Computed values

| Crystal | Space group | Case | Method | Remark | Result |
|---|---|---|---|---|---|
| a 4-atom Nb cluster on monolayer WS2 | - | lowest form found, unreacted with the surface | r2SCAN+rVV10 | this method missed its lab check | energy per atom relative to the bulk metal 2.74 eV; binding energy per atom against free atoms (positive if bound) 4.02 eV; energy to split into adsorbed clusters of 2 and 2 atoms 3.74 eV |
| bare Ru(0001) | - | ordered monolayer of the thiol C18H38S (R-SH → RS* + ½ H2, R = octadecyl), 4.54 molecules per nm², 2 per cell | optB88-vdW on rev-vdW-DF2 geometries | not checked against measurements | reaction energy per molecule (from the uncoated surface and the gas, negative if favourable) -4.18 eV |
| bare GaAs(110) surface | - | C atom (bonded to F and 2 C; one of 2 alike) of intact adsorbed hexafluorobutadiene, areal coverage of 0.74 per square nanometer | PBEsol ΔSCF on r2SCAN+rVV10 geometries | not checked against measurements; less sure, as electrons probably drifted into a level that the hole pulls down | core-level C 1s binding-energy shift (relative to C bonded to 2 C and F in gaseous C4F6) -2.24 eV |
| a-Al₂O₃-coated a-InGaZnO₄ | - | Ga atom (bonded to 3 O at 1.79 to 1.83 Å and 1 F at 1.93 Å; bonded to the added F; 0.6 Å into the amorphous InGaZnO4 from the interface) at an O vacancy with added 2 F (charge 0; 2.4 Å into the amorphous Al2O3 from the interface) in a stack | HSE06 ΔSCF | atoms' shifts narrowly missed their lab check; one small model of the interface | core-level Ga 2p binding-energy shift (relative to the mean line inside the amorphous InGaZnO4 without the defect) 0.30 eV |
| ZrSi2 | Cmcm | Mn on Si's site, the lowest of the inequivalent sites | DFT (r2SCAN) | - | Bader charge of Mn 0.31 e; magnetic moment of Mn 3.83 μB; relaxation volume 2.6 Å³; shortest Mn-Si distance 2.58 Å; shortest Mn-Zr distance 2.90 Å |
| H atom loss from gaseous AlH(NiPr₂) to form Al(NiPr₂) | - | - | CCSD(T)//ωB97X-D3(BJ) | not checked against measurements | bond dissociation energy at 0 K 1.75 eV |
| 2H-tungsten diselenide | - | Moᵢ, best-case growth conditions for incorporation, μ_Mo = -0.45 eV with the elemental standard state as zero | r2SCAN+rVV10 with HSE06 band edges | a lower state may be missing; not checked against measurements | formation energy with Fermi level at valence band top (charge +3) 3.80 eV; formation energy with Fermi level at valence band top (charge +2) 3.92 eV; formation energy with Fermi level at valence band top (charge 0) 5.64 eV; formation energy with Fermi level at valence band top (charge -1) 6.92 eV; formation energy with Fermi level at valence band top (charge -2) 8.57 eV; formation energy with Fermi level at valence band top (charge -3) 10.32 eV |
| reaction Al(CH3)* → Al* + CH3* on Al/Cu-terminated θ-CuAl2(101) | - | - | harmonic transition-state theory on r2SCAN+rVV10//rev-vdW-DF2 | the same calculation in rev-vdW-DF2 missed its lab check on barriers | log10 of the forward rate constant in s⁻¹ (200 °C) 2.2; log10 of the forward rate constant in s⁻¹ (300 °C) 3.8; log10 of the forward rate constant in s⁻¹ (400 °C) 5.0; log10 of the backward rate constant in s⁻¹ (300 °C, per site at unit coverages) 4.3 |
| short-circuited RuO₂(100)/Pca2_1-Hf₀.₅Zr₀.₅O₂(001)/RuO₂(100) heterostructure with each electrode terminated by its O plane | - | 8 cation planes thick, ordered alloy, rutile RuO2 strained to fit the film, abrupt single-domain model, polarization counted from cubic fluorite, with 1/2 O removed and 1/2 F added for each outermost cation at its top interface, polarized away from the top interface, planes counted from the interface that the polarization points away from | r2SCAN+rVV10 | not checked against measurements | density of states at the Fermi level in cation plane 7 0.0026 per eV per cation; density of states at the Fermi level in cation plane 8 0.050 per eV per cation |
| the aqueous cleavage of the Si-N bond of Si(OSiH3)2(NH2)-NHSiH3 (a cluster model of silicon oxynitride) by water (helped by NH3) | - | 3 further explicit waters, etchant at 1 mol/L, associative path | r2SCAN-D4/SMD//B3LYP-D4 | this method missed its lab check; the change with temperature is unreliable; probably overstates the barrier, as another protonated group would leave first; ωB97M-V's Si-N barriers are far below those from measured etch rates | log10 of the Eyring rate per bond in s⁻¹ (80 °C, 1 mol/L of etchant) 5.7 |
| (001)-oriented polar orthorhombic HfO₂ (space group Pca2_1) between short-circuited (110)-oriented tungsten electrodes | - | 8 cation planes thick, bcc W strained to fit the film, abrupt single-domain model, polarization counted from cubic fluorite, with 1/2 O removed for each outermost cation at its top interface, polarized toward the top interface | PBEsol on r2SCAN+rVV10 geometries | not checked against measurements; includes any change in the interface's reconstruction | energy change from the stoichiometric interface (relative to O2 at 0 K, uncorrected) 4.53 eV per O removed |
| gas-phase abstraction Mo((CH3)3CN)2Cl2 + SiCl3 → Mo((CH3)3CN)2Cl + SiCl4 | - | - | ωB97X-D3(BJ) | - | reaction entropy at 298 K and 1 bar -5.3 J/(mol K); zero-point contribution to the reaction enthalpy 0.6 kJ/mol |
| SiI₂* → SiI* + I* on Co/Si-terminated CoSi₂(110) | - | - | harmonic transition-state theory on RPBE//rev-vdW-DF2 | - | log10 of the backward rate constant in s⁻¹ (300 °C, per site at unit coverages) 4.5; log10 of the reaction probability per collision from the gas (300 °C) 0.0 |
| V_O + 2 H near the a-Al₂O₃/a-SiO₂ interface | - | 5.2 Å into the a-Al₂O₃ from interface 1 | hybrid DFT (HSE06) | one site in one model; a nearby site is lower; a lower state of another sort isn't counted; includes a wider rearrangement of the stack; a lower structure may be missing; the passivant doesn't stay bonded at the defect; an unsure charge correction; not checked against measurements | binding energy (positive if bound) relative to 2 separate atoms of interstitial H 2.1 Å into the amorphous Al2O3 (Fermi level at the VBM of amorphous Al2O3) 1.33 eV |
| CH₃CHCH* → CH₃CCH* + H* on Si/Ti-terminated Ti₅Si₃(0001) | - | - | harmonic transition-state theory on rev-vdW-DF2 | this method missed its lab check on barriers; the program warned about an electronic state; no saddle, as the path falls straight to the products | log10 of the forward rate constant in s⁻¹ (200 °C) 12.5; log10 of the forward rate constant in s⁻¹ (300 °C) 12.5; log10 of the forward rate constant in s⁻¹ (400 °C) 12.4; log10 of the backward rate constant in s⁻¹ (300 °C, per site at unit coverages) -4.5 |
| reaction of H₃PO₄ with SiF₃–OSi(OH)₃ (model compound for SiO₂) that cleaves the Si–O linkage in aqueous solution | - | 1 further explicit water, etchant at 1 mol/L, associative path | ωB97M-V/SMD//B3LYP-D4 | this method missed its lab check | Gibbs energy barrier at 25 °C (largest rise from the reactants or any minimum reached first) 45.9 kJ/mol; log10 of the Eyring rate per bond in s⁻¹ (25 °C, 1 mol/L of etchant) 4.7; log10 of the second-order Eyring rate constant per bond in L mol⁻¹ s⁻¹ (25 °C, dilute limit) 4.7 |
| short-circuited TiN(111)/Pca2_1-HfO₂(001)/TiN(111) heterostructure with each electrode terminated by its Ti plane | - | 8 cation planes thick, rock-salt TiN strained to fit the film, abrupt single-domain model, polarization counted from cubic fluorite, with 1/2 O removed for each outermost cation at its top interface, polarized away from the top interface | PBEsol on r2SCAN+rVV10 geometries | the same calculation in HSE06 missed its lab check | electron barrier (interface that the polarization points away from) 1.03 eV; electron barrier (interface that the polarization points toward) 1.09 eV; hole barrier (interface that the polarization points away from) 3.36 eV; hole barrier (interface that the polarization points toward) 3.29 eV |
| single Ag adatom on monolayer h-BN | - | - | rev-vdW-DF2 | the same calculation in r2SCAN+rVV10 missed its lab check on metal adatoms | adsorption energy from the free atom (negative if bound) -0.192 eV |
| bare tetragonal SrTiO3(001), TiO2-ended | - | ordered monolayer of the phosphonic acid C6H7O3P (R-PO(OH)2 → RPO3H* + H*, R = phenyl, H* on a surface anion), Γ = 4.95 molecules nm⁻², 3/cell | r2SCAN+rVV10 on rev-vdW-DF2 geometries | not checked against measurements; not every molecule is bonded to the surface; protons moved, so the layer isn't quite the equation's product | reaction energy per molecule (from the uncoated surface and the gas, negative if favourable) -2.96 eV |
| regular Si-O bond near the SiO₂/Si(001) interface | - | 0.7 Å into the amorphous SiO2 from interface 1, total charge 0, reaction: among the atoms of Si-O + HF, a step that breaks F-H and forms Si-F and O-H | r2SCAN+rVV10 + transition-state theory with a kT/h prefactor | one path at one site in one model; a more direct path may be much lower; not checked against measurements | log10 of the zero-point-corrected reverse rate per second (at 125 °C) 9.7; log10 of the zero-point-corrected reverse rate per second (at 400 °C) 11.2 |
| germanium-I | - | Cr(Ge), at the measured lattice, charge -1, spin 3/2, about C3v symmetry, nucleus: Ge with 4 Ge at 2.43 to 2.45 Å, 6.12 Å from the atom with the most spin, mean of 3 alike | hybrid DFT (HSE06) | may be spin-contaminated; sensitive to the k-mesh; the isotropic part lacks core polarization | principal ⁷³Ge hyperfine value (smallest in size) -2.51 MHz; principal ⁷³Ge hyperfine value (middle in size) -2.55 MHz; principal ⁷³Ge hyperfine value (largest in size) -2.66 MHz |
| vapor-phase exchange reaction [Rh(acac)(cod)] + SiCl₄ → [Rh(cod)Cl] + SiCl₃OC(CH₃)(CHC(CH₃)(O)) | - | acac: acetylacetonate, cod: 1,5-cyclooctadiene | ωB97M-V//ωB97X-D3(BJ) | not checked against measurements | transition-state enthalpy at 298 K (relative to the separated reactants, singlet path, step 1 of 2) 35.7 kJ/mol |
| bare W(110) | - | reaction F* + H* → HF (ligand's removal by adsorbed hydrogen; following HF → F* + H*), 1.13 nm² cell | r2SCAN+rVV10 | - | zero-point correction to the activation barrier -0.07 eV; zero-point correction to the reaction energy (to the separated products) 0.03 eV |
| baddeleyite-type hafnia | - | Ti(Hf)-N(O) pair, charge 0, spin 1/2, on the O site with 3 Hf at a mean 2.08 Å, about C1 symmetry, nucleus: O with 3 Hf at 2.02 to 2.16 Å, 2.81 Å from the atom with the most spin | r2SCAN on HSE06 geometries | this charge is never the stable one; in a test radical the isotropic part was over 25% off the all-electron value | isotropic ¹⁷O hyperfine coupling a -11.0 MHz; axial ¹⁷O hyperfine coupling b (A∥ = a + 2b) -5.37 MHz |
| gas-phase dissociation TePhCl → TeCl + Ph | - | - | ωB97M-V//ωB97X-D3(BJ) | not checked against measurements | bond dissociation energy at 0 K 2.68 eV |
| gaseous WCl5(NiPr2) | - | name: pentachloro(diisopropylamido)tungsten | ωB97M-V without VV10//ωB97X-D3(BJ) | not checked against measurements | mean static electronic polarizability 31.5 Å³ |
| gaseous Ta(OH)2Br3 | - | - | ωB97X-D3(BJ) | - | dipole moment 0.76 D |
| Ga-Zn-O in the amorphous phase (Ga:Zn at. ratio 1:5) | - | O atom (bonded to 4 Zn; 3.12 Å from the defect) at interstitial H (charge -1; as a hydroxyl; nearest metals Zn at 2.5 Å, Zn at 2.6 Å, Zn at 2.7 Å, Zn at 2.8 Å and Zn at 2.9 Å) | LAK on r2SCAN geometries | such values missed their lab check; a learned potential made the glass; metals trap two of the electrons, and in HSE06 such forms are almost never as stable as charge +1; includes a lasting rearrangement of the glass | quadrupole coupling C_Q of ¹⁷O 2.00 MHz |
| SiMe3(NMe2) adsorbed on GaN(0001), with H on three in four of the top Ga atoms | - | molecularly adsorbed at 0.95 per nm² | r2SCAN+rVV10 | the slab has an unscreened polarization field | shortest bond from adsorbate C to surface Ga 2.32 Å; largest change in Si-C bond length on adsorption 0.064 Å; largest change in Si-N bond length on adsorption -0.025 Å |
| silicon carbide | P6₃mc | nitrogen interstitial at the 30-degree C-core basal-plane Shockley partial, 4H polytype, Burgers vector 1/3⟨1-100⟩, line along ⟨11-20⟩, glide plane (0001), core structure: glide set, with its core atoms paired along the line, one defect per 12.3 Å of line | DFT (r2SCAN) | this method missed its lab check in Si; the core shifts or is rebuilt, so it depends on the defects' spacing | binding energy to the dislocation (positive if they attract, Fermi level 0.44 eV above the valence band) 4.00 eV; binding energy to the dislocation (positive if they attract, Fermi level 1.85 eV above the valence band) 3.64 eV |
| zinc blende gallium phosphide | - | Cr(Ga), charge 0, spin 3/2, about C3v symmetry, nucleus: P with 4 Ga at 2.35 to 2.36 Å, 5.9 Å from the atom with the most spin, mean of 3 alike | r2SCAN on HSE06 geometries | the isotropic part lacks core polarization | isotropic ³¹P hyperfine coupling a 8.27 MHz; axial ³¹P hyperfine coupling b (A∥ = a + 2b) 0.52 MHz |
| aluminum oxide | R3̄c | (101̄1)-oriented surface, corundum-type structure, 15.7 Å slab, with a stepped cut in a cell of 5.13 × 8.46 Å at 95°, for the Al atom 0.74 Å below the outermost atom | DFT (r2SCAN) | - | Bader charge 2.47 e; shortest Al-O distance 1.694 Å |